{"formula": "ordered Na0.6Li0.4F", "sg": "R-3m, No. 166", "case": "[0001] axis strained uniaxially by +4.5%", "xc": "GGA-PBE", "calculated band gap Eg [eV]": 6.70}
{"formula": "Ge4Si5C5", "sg": "Cm, No. 8", "case": "[100] axis strained uniaxially by -3.6%", "xc": "TPSS", "density of states within about 0.4 eV of the Fermi energy [states/eV per atom]": 0.097}
{"formula": "VFe", "sg": "Pm-3m", "xc": "GGA-PBEsol", "C12 [GPa]": 199.8, "C44 [GPa]": 77.47, "largest local magnetic moment (spin contribution) [Bohr magnetons]": 0.998, "isotropic Poisson ratio (VRH)": 0.376, "aggregate compressional wave velocity VP [km s⁻¹]": 6.342, "S-wave velocity of the polycrystalline material [km s⁻¹]": 2.825, "measured": "ordered moment 1.14 μB (CsCl type, ordered, for Fe, approximate, derived from sublattice moments of 80% ordered sample)"}
{"formula": "Pb2MnZnO4", "sg": "P4/mmm, No. 123", "xc": "PET-OMat-S (machine-learned potential)", "remark": "not the ground state", "cell volume per atom [Å^3/atom]": 16.7}